{"formula": "Ac₂CoNpO₇", "sg": "No. 74", "xc": "DFT-r2SCAN", "heat of formation [eV/atom]": -2.96}
{"formula": "Cs₂PdI₂Cl₄", "sg": "No. 139", "xc": "DFT-PBE", "heat of formation [eV/atom]": -1.13}
{"formula": "Ag₂TcCl₆", "sg": "No. 225", "xc": "r2SCAN+rVV10", "heat of formation [eV/atom]": -0.74}
{"formula": "TiSeI", "sg": "No. 11", "xc": "r2SCAN+rVV10", "heat of formation [eV/atom]": -1.17}
{"formula": "SrRh₂P₂", "sg": "No. 139", "xc": "DFT-PBE", "heat of formation [eV/atom]": -0.96}
{"formula": "Co3NiPtCu", "sg": "C2", "xc": "DFT-r2SCAN", "heat of formation [eV/atom]": 0.01}
{"formula": "Cs2RbI3", "sg": "Immm", "xc": "HSEsol", "heat of formation [eV/atom]": -1.67}
{"formula": "CsFe₂F₇", "sg": "No. 127", "xc": "r2SCAN+U", "heat of formation [eV/atom]": -2.76}
{"formula": "Rb₃W₂Cl₉", "sg": "No. 160", "xc": "DFT-PBE", "heat of formation [eV/atom]": -1.36, "lab value": "Rb3W2Cl9 (phase not stated): formation enthalpy -2477 kJ/mol (298 K, combustion and solution calorimetry)"}
{"formula": "magnesium orthosilicate", "sg": "No. 74", "xc": "DFT-r2SCAN", "heat of formation [eV/atom]": -2.92, "lab value": "Mg2SiO4 (olivine, Pnma): formation enthalpy -2170.4 kJ/mol (298.15 K)"}
{"formula": "Nd2Cu2O5", "sg": "Pbam", "xc": "DFT-r2SCAN", "heat of formation [eV/atom]": -2.35}
{"formula": "KMnO2", "sg": "Pmc21", "xc": "DFT-r2SCAN", "heat of formation [eV/atom]": -1.98}
{"formula": "K₃Au₃Sb₂", "sg": "No. 166", "xc": "DFT-PBE", "heat of formation [eV/atom]": -0.47}
{"formula": "Ag₂Nb₄O₁₁", "sg": "No. 2", "xc": "DFT-r2SCAN", "heat of formation [eV/atom]": -2.39}
{"formula": "CuAs2O3Cl", "sg": "P6mm", "xc": "r2SCAN+rVV10", "heat of formation [eV/atom]": -1.01}
{"formula": "Ba₂ThF₈", "sg": "No. 139", "xc": "DFT-r2SCAN", "heat of formation [eV/atom]": -4.29}
{"formula": "ZnBr₆", "sg": "No. 88", "xc": "DFT-PBE", "heat of formation [eV/atom]": -0.40}
{"formula": "Sm₅MgBi₃", "sg": "No. 193", "xc": "DFT-r2SCAN", "heat of formation [eV/atom]": -0.75}
{"formula": "CeMgF₆", "sg": "No. 148", "xc": "r2SCAN+U", "heat of formation [eV/atom]": -3.89}
{"formula": "Os7Si3B5", "sg": "P-62m", "xc": "DFT-r2SCAN", "heat of formation [eV/atom]": 0.01}
{"formula": "NaIn₄Br₅", "sg": "No. 38", "xc": "r2SCAN+rVV10", "heat of formation [eV/atom]": -0.89}
{"formula": "Ca₂PdAu", "sg": "No. 225", "xc": "DFT-PBE", "heat of formation [eV/atom]": -0.74}
{"formula": "La₂MoO₆", "sg": "No. 121", "xc": "r2SCANh", "heat of formation [eV/atom]": -3.10}
{"formula": "Mg₃Al₄Si₃N₁₀", "sg": "No. 1", "xc": "DFT-r2SCAN", "heat of formation [eV/atom]": -1.44}
{"formula": "EuGa4", "sg": "I4/mmm", "xc": "DFT-r2SCAN", "heat of formation [eV/atom]": -0.50}
{"formula": "K₄MnMo₃O₁₂", "sg": "No. 1", "xc": "r2SCAN+U", "heat of formation [eV/atom]": -2.14}
{"formula": "NaB2AsO6", "sg": "R-3", "xc": "DFT-r2SCAN", "heat of formation [eV/atom]": -2.08}
{"formula": "K₂NiPdF₆", "sg": "No. 155", "xc": "r2SCAN+U", "heat of formation [eV/atom]": -2.40}
{"formula": "scandium metaphosphate", "sg": "No. 188", "xc": "r2SCAN0", "heat of formation [eV/atom]": -2.76}
{"formula": "CaAu₂Sn₂", "sg": "No. 129", "xc": "DFT-r2SCAN", "heat of formation [eV/atom]": -0.50}
{"formula": "CeNiIrH2", "sg": "P63/mmc", "xc": "DFT-r2SCAN", "heat of formation [eV/atom]": -0.53}
{"formula": "alumina", "sg": "No. 12", "xc": "r2SCAN+U", "heat of formation [eV/atom]": -3.35, "lab value": "Al2O3 (phase not stated): formation enthalpy -399 kcal/mol"}